Computed values

HSE06 ΔSCF on r²SCAN geometries run on 4H-SiC, complex formed by silicon-site titanium and silicon-site aluminum, 4H polytype, charge -1, on the Si site with 4 C at 1.89 to 1.90 Å and the Si site with 4 C at 1.88 to 1.89 Å, atom: Ti with 4 C at 1.97 to 2.02 Å, part of the defect (remark: such values missed their lab check, which had only other elements) finished: Ti 2p binding energy minus that of titanium substituting for silicon in charge state 0 = -0.53 eV
r²SCAN ΔSCF run on tetragonal TiSrO3 (space group I4/mcm, #140), titanium-site gold, charge -3, atom: Ti with 6 O at 1.75 to 2.10 Å, 4.6 Å from the defect (remark: such values missed their lab check, which had only other elements; less sure, as charge may have moved towards the hole) finished: Ti 2p core-level shift relative to the perfect crystal = -0.53 eV, screening contribution to the Ti 2p binding-energy shift with respect to the pristine crystal = 0.20 eV
PBEsol ΔSCF on r²SCAN geometries run on ZrHfO4 (space group Pc, #7), complex formed by hydrogen at an interstitial site and hafnium-site titanium, polar orthorhombic phase, Hf and Zr in alternate (001) planes, charge +1, atom: Ti with 7 O at 1.97 to 2.23 Å and 1 H at 2.34 Å, part of the defect (remark: such values missed their lab check, which had only other elements) finished: Ti 2p binding energy minus that of titanium substituting for hafnium in charge state 0 = 0.33 eV